- an O vacancy near the interface of amorphous SiO2 on β-Ga2O3(010), 0.8 Å into the β-Ga2O3 from interface 1, at a site bonded to 2 Ga + 1 Si: HISS (remark: one site in one model; a metastable level in HSE06; the same calculation in HSE06 missed its lab check) transition level above valence band of β-Ga2O3 (+1/0) 3.43 eV
- oxygen-vacancy–nitrogen complex near the interface of a-Al$_{2}$O$_{3}$-capped β-Ga$_{2}$O$_{3}$($\bar{2}$01), in the amorphous Al$_{2}$O$_{3}$, 1.1 Å away from interface 1: r2SCAN (remark: one site in one model; the glass itself may hold the carrier; the same calculation in HSE06 missed its lab check) transition level above valence band of β-Ga2O3 (+2/0) 0.92 eV